| formula | space group | system | theory | remark | surface energy [J/m²] |
|---|---|---|---|---|---|
| CaCuZnAl(112̄0) surface | #160 | 6.4 Å thick | HSE06 | doubtful: it includes the strain energy of another functional's geometry | 1.05 |